DFT results

Task: estimate the vdW-DF-C09 result for triclinic C2ClNO (space group P-1) (remark: doubtful: it includes the strain energy of another functional's geometry).
Answer: formation enthalpy 0.02 eV per atom

Task: estimate the DFT-LDA result for TiCo2Si6 (space group P-3m1) (remark: doubtful: it includes the strain energy of another functional's geometry).
Answer: formation enthalpy -0.52 eV per atom

Task: estimate the LAK result for tetragonal CoIrSi4 (space group P4/mmm).
Answer: formation enthalpy -0.32 eV per atom

Q: What does HSE give for Ca2HfO4 (space group I4/mmm)?
A: The formation enthalpy is -3.28 eV per atom.

Q: What does HSE06+D3(BJ) give for MgPSe3 (space group R-3) (remark: doubtful: it includes the strain energy of another functional's geometry)?
A: The formation enthalpy is -0.73 eV per atom.

Q: What does mBEEF give for tetragonal CoCuLuP2 (space group I-4m2)?
A: The formation enthalpy is -0.72 eV per atom.

Q: What does PET-OMAD-S (machine-learned potential) give for orthorhombic GeS4Sc2 (space group Cmme)?
A: The formation enthalpy is -1.42 eV per atom.

Task: estimate the r²SCAN result for Ti4Mg3 (space group I4/mmm).
Answer: formation enthalpy 0.02 eV per atom